{"formula": "TiO(SO4) (titanium oxysulfate)", "sg": "No. 15", "xc": "DFT (r2SCAN)", "computed bandgap energy [eV]": 3.08}
{"formula": "As1 In3 Se3", "sg": "No. 8", "xc": "hybrid DFT (HSE06)", "computed bandgap energy [eV]": 0.90}